Relaxed structures from a DFT study of the aqueous equilibrium [Zr(C2O4)2(H2O)4] ⇌ [Zr(C2O4)2(OH)(H2O)3]⁻ + H⁺; ligand, in any protonation state: oxalate

They can include metastable forms and fragments. Learned potentials proposed many of the starting structures.

A dissolved species (4 C, 5 H, 11 O and 1 Zr atoms, charge -1, singlet), relaxed in B3LYP-D4 in a continuum of water:
21
pbc="F F F"
Zr -0.352 -0.058 0.266
O -0.882 1.97 -0.388
C -0.321 3.008 0.13
O -0.56 4.177 -0.156
C 0.742 2.64 1.21
O 0.861 1.367 1.38
O 1.369 3.509 1.806
O -0.362 -2.087 -0.564
C 0.421 -3.002 -0.106
O 0.483 -4.163 -0.498
C 1.332 -2.489 1.051
O 1.142 -1.243 1.323
O 2.129 -3.236 1.609
O -1.753 -0.271 1.571
O 1.241 0.186 -1.38
O -1.866 -0.171 -1.446
H -2.536 -0.375 2.122
H 1.317 1.029 -1.856
H 1.369 -0.518 -2.036
H -1.993 0.638 -1.969
H -1.781 -0.912 -2.068

A dissolved species (4 C, 7 H, 12 O and 1 Zr atoms, charge -1, singlet), relaxed in B3LYP-D4 in a continuum of water:
24
pbc="F F F"
Zr 0.094 0.002 -0.388
O -0.848 1.87 0.349
C -2.115 2.051 0.276
O -2.733 3.047 0.649
C -2.858 0.841 -0.364
O -2.054 -0.107 -0.707
O -4.077 0.836 -0.504
O 0.038 -0.376 1.778
C 0.839 0.218 2.591
O 0.831 0.116 3.816
C 1.885 1.121 1.865
O 1.743 1.133 0.59
O 2.739 1.732 2.507
O 0.688 1.152 -1.93
O 1.991 -1.323 -0.367
O -0.55 -2.262 0.013
O -0.107 -1.247 -2.371
H 1.041 2.035 -1.746
H 2.838 -0.849 -0.382
H 2.068 -2.056 -0.999
H -1.481 -2.422 -0.215
H -0.487 -2.43 0.969
H 0.445 -0.879 -3.08
H 0.069 -2.202 -2.349

A dissolved species (4 C, 3 H, 10 O and 1 Zr atoms, charge -1, singlet), relaxed in B3LYP-D4 in a continuum of water:
18
pbc="F F F"
Zr -0.365 0.29 0.355
O 0.068 -1.662 -0.438
C -0.6 -2.137 -1.439
O -0.411 -3.214 -1.987
C -1.73 -1.167 -1.918
O -1.779 -0.078 -1.219
O -2.46 -1.457 -2.854
O 0.589 1.624 -0.989
C 1.818 2.001 -0.812
O 2.447 2.762 -1.53
C 2.456 1.363 0.465
O 3.611 1.599 0.785
O 1.626 0.594 1.096
O -1.58 1.488 1.304
O -0.577 -1.029 2.171
H -2.463 1.47 1.7
H -0.026 -1.826 2.257
H -0.625 -0.622 3.052

A dissolved species (4 C, 5 H, 11 O and 1 Zr atoms, charge -1, singlet), relaxed in B3LYP-D4 in a continuum of water:
21
pbc="F F F"
Zr -0.442 0.104 0.124
O -0.129 -1.596 1.456
C -0.351 -2.805 1.07
O -0.223 -3.817 1.752
C -0.822 -2.889 -0.414
O -0.931 -1.729 -0.967
O -1.055 -3.967 -0.949
O 1.332 3.976 0.269
C 0.936 2.828 0.442
O 0.173 2.159 -0.351
C 1.337 2.019 1.713
O 0.824 0.835 1.735
O 2.065 2.505 2.573
O 1.607 -0.394 -0.825
O -1.132 0.631 -1.988
O -2.163 0.561 0.858
H 2.256 0.319 -0.941
H 1.634 -0.927 -1.636
H -0.737 1.416 -2.404
H -1.137 -0.081 -2.648
H -3.039 0.854 1.13

A dissolved species (4 C, 5 H, 11 O and 1 Zr atoms, charge -1, singlet), relaxed in B3LYP-D4 in a continuum of water:
21
pbc="F F F"
Zr -0.352 0.007 0.231
O 0.425 -2.031 0.557
C 1.511 -2.412 -0.018
O 2.041 -3.515 0.09
C 2.151 -1.304 -0.923
O 1.477 -0.205 -0.922
O 3.186 -1.519 -1.544
O 0.074 2.084 0.699
C -0.362 3.045 -0.046
O -0.182 4.241 0.143
C -1.181 2.529 -1.267
O -1.273 1.241 -1.294
O -1.667 3.303 -2.082
O -1.859 -0.334 1.429
O 1.062 0.117 2.039
O -1.295 -1.333 -1.372
H -2.285 -0.954 2.034
H 1.089 -0.645 2.641
H 1.01 0.915 2.59
H -1.509 -2.25 -1.132
H -2.06 -0.978 -1.854

A dissolved species (4 C, 7 H, 12 O and 1 Zr atoms, charge -1, singlet), relaxed in B3LYP-D4 in a continuum of water:
24
pbc="F F F"
Zr 0.079 -0.296 0.289
O 1.394 1.429 0.452
C 1.829 2.04 -0.595
O 2.538 3.042 -0.601
C 1.37 1.373 -1.933
O 0.706 0.287 -1.755
O 1.657 1.879 -3.016
O -1.295 1.375 -0.269
C -2.568 1.241 -0.206
O -3.407 2.104 -0.465
C -3.005 -0.186 0.247
O -2.007 -0.963 0.478
O -4.192 -0.484 0.355
O -0.558 0.802 2.257
O 2.253 -1.18 -0.151
O -0.272 -2.132 -1.05
O 0.45 -1.531 1.849
H -0.079 0.46 3.03
H -0.438 1.765 2.263
H 2.53 -1.203 -1.081
H 2.52 -2.032 0.229
H 0.493 -2.631 -1.38
H -0.909 -2.782 -0.709
H 0.909 -2.377 1.762

A dissolved species (4 C, 3 H, 10 O and 1 Zr atoms, charge -1, singlet), relaxed in B3LYP-D4 in a continuum of water:
18
pbc="F F F"
Zr -0.113 -0.044 0.554
O -1.171 1.713 -0.079
C -0.531 2.794 -0.393
O -1.025 3.842 -0.783
C 1.016 2.639 -0.22
O 1.349 1.455 0.193
O 1.782 3.559 -0.462
O -0.255 -1.072 -1.327
C 0.604 -1.981 -1.658
O 0.619 -2.614 -2.705
C 1.682 -2.216 -0.549
O 1.508 -1.454 0.482
O 2.569 -3.046 -0.693
O -0.167 -0.08 2.504
O -2.159 -0.972 0.667
H -0.248 -0.71 3.233
H -2.774 -0.716 1.375
H -2.687 -1.097 -0.139

A dissolved species (4 C, 5 H, 11 O and 1 Zr atoms, charge -1, singlet), relaxed in B3LYP-D4 in a continuum of water:
21
pbc="F F F"
Zr -0.325 0.022 0.264
O 0.402 -2.047 0.514
C 1.419 -2.462 -0.155
O 1.916 -3.584 -0.099
C 2.02 -1.37 -1.104
O 1.387 -0.248 -1.044
O 2.992 -1.615 -1.81
O 0.166 2.076 0.757
C -0.287 3.064 0.058
O -0.078 4.252 0.269
C -1.17 2.593 -1.137
O -1.288 1.308 -1.19
O -1.676 3.395 -1.911
O -1.761 -0.315 1.551
O 1.241 0.061 1.941
O -1.429 -1.265 -1.287
H -2.188 -0.99 2.093
H 1.258 0.856 2.499
H 1.292 -0.707 2.533
H -1.688 -2.165 -1.027
H -2.202 -0.86 -1.715

A dissolved species with 12 outer waters (4 C, 29 H, 23 O and 1 Zr atoms, charge -1, singlet), relaxed in B3LYP-D4 in a continuum of water:
57
pbc="F F F"
Zr 0.055 -0.489 0.413
O -0.139 1.718 0.268
C 0.748 2.499 0.774
O 0.785 3.723 0.659
C 1.829 1.724 1.571
O 1.692 0.451 1.491
O 2.703 2.319 2.201
O -0.529 -2.376 -0.498
C 0.142 -3.456 -0.35
O -0.078 -4.523 -0.925
C 1.312 -3.295 0.66
O 1.41 -2.094 1.112
O 2.029 -4.249 0.955
O -1.266 -0.671 1.848
O 1.218 -0.364 -1.529
O -1.69 -0.135 -1.071
H -2.073 -1.245 1.908
H 1.521 0.547 -1.828
H 0.719 -0.749 -2.286
H -2.024 0.789 -1.194
H -1.429 -0.455 -1.978
O -3.407 -2.338 1.82
H -4.207 -1.985 2.237
H -3.598 -2.332 0.852
O -1.696 1.686 3.267
H -1.577 2.397 2.621
H -1.54 0.861 2.752
O -3.642 -2.162 -0.943
H -3.056 -1.373 -0.975
H -4.507 -1.853 -1.252
O -2.053 -3.613 -2.841
H -1.409 -4.045 -2.24
H -2.693 -3.192 -2.226
O -0.712 -1.263 -3.315
H -0.87 -0.937 -4.213
H -1.16 -2.148 -3.253
O 0.114 4.038 -2.081
H -0.773 3.626 -2.092
H 0.297 4.149 -1.123
O 2.485 -1.689 3.774
H 3.038 -0.875 3.805
H 2.111 -1.709 2.871
O 3.891 -4.003 3.076
H 3.309 -4.149 2.301
H 3.515 -3.179 3.46
O -2.193 2.524 -1.276
H -1.525 2.467 -0.554
H -2.979 2.934 -0.885
O 4.093 0.589 3.877
H 4.091 0.996 4.757
H 3.635 1.24 3.295
O 2.027 2.031 -2.298
H 2.401 2.038 -3.191
H 1.328 2.729 -2.299
O 0.296 6.313 -3.654
H -0.172 7.027 -3.197
H 0.207 5.533 -3.058

A dissolved species with 12 outer waters (4 C, 29 H, 23 O and 1 Zr atoms, charge -1, singlet), relaxed in B3LYP-D4 in a continuum of water:
57
pbc="F F F"
Zr -0.382 -0.635 1.176
O -0.753 1.47 0.73
C -0.12 2.403 1.327
O -0.227 3.611 1.085
C 0.851 1.878 2.422
O 0.858 0.596 2.496
O 1.517 2.647 3.113
O -0.69 -2.655 0.319
C 0.113 -3.608 0.592
O 0.096 -4.736 0.084
C 1.188 -3.223 1.647
O 1.125 -1.99 1.998
O 1.991 -4.057 2.064
O -1.747 -0.96 2.573
O 1.036 -0.445 -0.515
O -2.015 -0.515 -0.378
H -2.472 -1.578 2.734
H 0.923 0.325 -1.146
H 1.32 -1.224 -1.084
H -2.068 0.248 -1.023
H -2.157 -1.333 -0.88
O -2.896 1.552 3.332
H -3.332 1.813 2.491
H -2.467 0.698 3.117
O 1.817 -2.304 -2.206
H 1.124 -2.969 -2.427
H 1.848 -1.68 -2.969
O -0.084 -4.294 -2.679
H -0.197 -4.548 -1.738
H -0.948 -3.947 -2.949
O 2.47 -5.978 -0.822
H 1.675 -5.557 -0.435
H 2.345 -5.885 -1.779
O 1.978 5.384 2.77
H 1.378 5.732 2.095
H 1.742 4.432 2.833
O 3.898 -3.161 3.899
H 3.224 -3.478 3.256
H 4.428 -3.945 4.104
O 1.897 -0.246 -4.066
H 1.344 -0.34 -4.856
H 1.448 0.439 -3.516
O 1.366 3.963 -1.316
H 1.074 4.697 -1.879
H 0.808 4.021 -0.517
O 0.67 1.486 -2.303
H 0.955 2.382 -2
H -0.314 1.524 -2.34
O -2.078 1.521 -2.096
H -2.68 1.476 -2.854
H -2.264 2.379 -1.637
O -2.424 3.762 -0.593
H -1.615 3.84 -0.034
H -2.629 4.653 -0.914
O -4.177 2.205 0.904
H -4.174 1.362 0.425
H -3.597 2.793 0.368

A dissolved species with 12 outer waters (4 C, 31 H, 24 O and 1 Zr atoms, charge -1, singlet), relaxed in B3LYP-D4 in a continuum of water:
60
pbc="F F F"
Zr -0.196 0.023 -0.448
O -1.157 1.802 0.55
C -2.413 2.006 0.497
O -3.018 2.958 1.002
C -3.17 0.9 -0.293
O -2.378 0.001 -0.764
O -4.391 0.907 -0.431
O -0.265 -0.52 1.691
C 0.462 0.07 2.564
O 0.411 -0.096 3.785
C 1.482 1.059 1.935
O 1.416 1.108 0.663
O 2.26 1.709 2.643
O 0.359 1.447 -1.774
O 1.755 -1.147 -0.702
O -0.704 -2.233 -0.302
O -0.527 -0.947 -2.558
H 0.74 2.293 -1.445
H 2.585 -0.593 -0.78
H 1.763 -1.824 -1.423
H -1.581 -2.524 -0.653
H -0.537 -2.725 0.54
H -0.397 -0.333 -3.321
H 0.047 -1.725 -2.733
O -5.448 4.372 0.854
H -4.602 3.879 0.891
H -6.081 3.695 0.532
O 2.506 -2.553 1.582
H 2.208 -2.085 0.767
H 3.021 -3.308 1.256
O 3.463 3.589 0.986
H 4.235 3.162 0.584
H 3.096 2.911 1.603
O -6.885 2.116 -0.048
H -7.274 2.185 -0.933
H -6.013 1.689 -0.191
O -0.106 1.101 -4.332
H 0.726 1.015 -4.821
H 0.154 1.405 -3.415
O 3.863 0.487 -0.595
H 4.252 0.098 0.227
H 3.227 1.143 -0.252
O -3.23 -2.576 -1.282
H -3.252 -2.8 -2.225
H -3.157 -1.596 -1.254
O 1.444 3.877 -0.908
H 2.185 3.778 -0.262
H 1.808 4.415 -1.627
O -0.024 -3.62 1.953
H 0.918 -3.321 1.926
H 0.005 -4.581 1.829
O 4.637 -0.686 1.786
H 5.462 -1.193 1.779
H 3.924 -1.362 1.834
O 1.399 -2.928 -2.717
H 1.211 -3.848 -2.471
H 1.999 -2.977 -3.478
O -0.964 -2.5 4.373
H -0.697 -2.983 3.563
H -0.553 -1.618 4.246

A dissolved species with 12 outer waters (4 C, 31 H, 24 O and 1 Zr atoms, charge -1, singlet), relaxed in B3LYP-D4 in a continuum of water:
60
pbc="F F F"
Zr -0.386 -0.581 0.657
O -0.931 1.491 1.302
C -2.152 1.879 1.38
O -2.541 3.005 1.681
C -3.16 0.745 1.044
O -2.578 -0.365 0.733
O -4.371 0.928 1.089
O -0.549 -0.907 2.817
C 0.371 -0.53 3.633
O 0.349 -0.647 4.855
C 1.585 0.119 2.905
O 1.418 0.218 1.643
O 2.59 0.478 3.527
O 0.462 0.576 -0.86
O 1.322 -2.031 0.301
O -1.141 -2.756 0.981
O -1.025 -1.472 -1.366
H 0.988 1.316 -0.52
H 2.238 -1.624 0.221
H 1.256 -2.611 -0.504
H -1.14 -3.291 0.172
H -2.05 -2.854 1.376
H -0.637 -1.003 -2.12
H -2.012 -1.539 -1.546
O -3.612 -2.683 2.005
H -4.281 -3.212 1.544
H -3.648 -1.802 1.584
O -1.219 1.932 -2.428
H -0.842 1.885 -3.32
H -0.611 1.379 -1.858
O 3.76 -1.128 -0.174
H 4.043 -0.357 0.379
H 3.507 -0.765 -1.047
O -0.733 4.436 -1.36
H -0.257 4.956 -2.025
H -0.924 3.572 -1.799
O 1.557 -3.228 -2.106
H 0.726 -3.447 -2.554
H 1.791 -2.324 -2.429
O 4.488 1.001 1.437
H 3.88 0.874 2.197
H 4.057 1.7 0.888
O -3.814 1.035 -2.559
H -2.88 1.361 -2.525
H -4.097 1.171 -3.475
O 2.249 -0.587 -2.502
H 1.556 -0.127 -1.953
H 2.312 -0.09 -3.33
O -3.649 -1.534 -1.684
H -3.774 -0.626 -2.067
H -3.762 -1.387 -0.729
O 0.85 3.572 0.751
H 0.326 3.945 0.003
H 0.292 2.829 1.068
O 1.958 -3.426 2.713
H 1.689 -2.951 1.9
H 2.43 -2.76 3.235
O 3.267 2.83 -0.241
H 2.374 3.083 0.113
H 3.083 2.329 -1.05
